Calculated properties

Within r2SCAN molecular dynamics, the recoil ejection of InBr from the surface of amorphous InGaZnO4 with 2 Br substituted for each O at 3.4 per nm², from the bare surface (outward-normal kick to the whole InBr group, 3 In-O and 2 In-Br bonds to the surface, In 1.86 Å below the highest atom, 1.16 nm² cell, 0 K) (remark: not checked against measurements; a learned potential made the glass) is found to have an outward kinetic energy left to the InBr2 once it has escaped (estimated after a recoil of 8.879 eV) of 0.31 eV and an outward kinetic energy left to the InBr2 once it has escaped (estimated after a recoil of 9.52 eV) of 1.22 eV.